Computed values

At the r2SCAN+rVV10 level, the reaction HfCp2Cl2 → HfC10H10Cl* + Cl* (HfCp2Cl2 = dichlorobis(cyclopentadienyl)hafnium) on a-HfO₂ slab with 6.7 surface OH per nm² (surface cell area 1.19 nm²) (remark: not checked against measurements; one patch of a glass that a learned potential made) shows an E(adsorbed products) − E(separated reactants) of -1.44 eV.
According to RPBE//rev-vdW-DF2, CH₃OH adsorbed on the Mo(110) surface with 2.3 preadsorbed Cp ligands per nm² (supercell area of 1.75 nm²) (remark: the same calculation in rev-vdW-DF2 missed its lab check on clean surfaces) has an adsorption energy ΔE_ads (exothermic negative) of 0.12 eV.